| Crystal | Space group | Functional | Result |
|---|---|---|---|
| Na2LuWO4(PO4) | Ibca | r²SCAN | density of states effective mass for electrons 4.9 m₀; Nc at room temperature 2.7e+20 per cm³; energy of the next conduction band above the lowest one 0.00 eV; effective mass (holes) 9.9 m₀; density-of-states mass md* for holes 11 m₀; effective DOS Nv (T = 300 K) 8.9e+20 per cm³ |
| C9H10ClNO3S | P-1 | r²SCAN+rVV10 | density of states effective mass for electrons 5.9 m₀; Nc at room temperature 3.6e+20 per cm³; energy of the next conduction band above the lowest one 0.19 eV; effective mass (holes) 5.9 m₀; density-of-states mass md* for holes 8.1 m₀; effective DOS Nv (T = 300 K) 5.7e+20 per cm³ |
| Li2InVF6 | P1 | r²SCAN+U | density of states effective mass for electrons 12 m₀; Nc at room temperature 9.9e+20 per cm³; energy offset of the next same-spin conduction band 1.56 eV; energy of the opposite-spin conduction band minimum above the CBM 1.24 eV; effective mass (holes) 8.0 m₀; density-of-states mass md* for holes 6.6 m₀ |
| ferropseudobrookite (FeTi2O5) | - | r²SCAN+U | density of states effective mass for electrons 5.0 m₀; Nc at room temperature 2.8e+20 per cm³; energy offset of the next same-spin conduction band 0.02 eV; effective mass (holes) 24 m₀; density-of-states mass md* for holes 12 m₀; effective DOS Nv (T = 300 K) 9.9e+20 per cm³ |
| Cs2Au2ThSe4 | C2/m | r²SCAN+rVV10 | density of states effective mass for electrons 0.65 m₀; Nc at room temperature 1.3e+19 per cm³; energy of the next conduction band above the lowest one 0.13 eV; effective mass (holes) 0.58 m₀; density-of-states mass md* for holes 1.5 m₀; effective DOS Nv (T = 300 K) 4.8e+19 per cm³ |
| Rb4SnS4 | P-43n | r²SCAN+rVV10 | density of states effective mass for electrons 0.46 m₀; Nc at room temperature 7.8e+18 per cm³; energy of the next conduction band above the lowest one 0.37 eV; effective mass (holes) 22 m₀; density-of-states mass md* for holes 16 m₀; effective DOS Nv (T = 300 K) 1.5e+21 per cm³ |
| FeSbO4 | I-4m2 | r²SCAN+U | density of states effective mass for electrons 0.53 m₀; Nc at room temperature 9.6e+18 per cm³; energy offset of the next same-spin conduction band 0.19 eV; effective mass (holes) 5.9 m₀; density-of-states mass md* for holes 15 m₀; effective DOS Nv (T = 300 K) 1.5e+21 per cm³ |
| Ca2AlNbO6 | I4/m | r²SCAN | density of states effective mass for electrons 3.9 m₀; Nc at room temperature 1.9e+20 per cm³; energy of the next conduction band above the lowest one 0.00 eV; effective mass (holes) 2.0 m₀; density-of-states mass md* for holes 7.5 m₀; effective DOS Nv (T = 300 K) 5.1e+20 per cm³ |
| CrNbO4 | Pbcn | r²SCAN+U | density of states effective mass for electrons 6.7 m₀; Nc at room temperature 4.3e+20 per cm³; energy offset of the next same-spin conduction band 0.00 eV; energy of the opposite-spin conduction band minimum above the CBM 0.20 eV; effective mass (holes) 2.6 m₀; density-of-states mass md* for holes 1.6 m₀ |
| InMoO4 | P21/c | r²SCAN+U | density of states effective mass for electrons 1.8 m₀; Nc at room temperature 6e+19 per cm³; energy offset of the next same-spin conduction band 0.06 eV; energy of the opposite-spin conduction band minimum above the CBM 0.51 eV; effective mass (holes) 3.9 m₀; density-of-states mass md* for holes 4.7 m₀ |
| CsTl | Fddd | r²SCAN | density of states effective mass for electrons 0.80 m₀; Nc at room temperature 1.8e+19 per cm³; energy of the next conduction band above the lowest one 0.00 eV; effective mass (holes) 1.4 m₀; density-of-states mass md* for holes 2.5 m₀; effective DOS Nv (T = 300 K) 9.9e+19 per cm³ |
| SrFePuO6 | P-31c | r²SCAN+U | density of states effective mass for electrons 9.8 m₀; Nc at room temperature 7.7e+20 per cm³; energy offset of the next same-spin conduction band 0.00 eV; energy of the opposite-spin conduction band minimum above the CBM 0.16 eV; effective mass (holes) 7.0 m₀; density-of-states mass md* for holes 7.5 m₀ |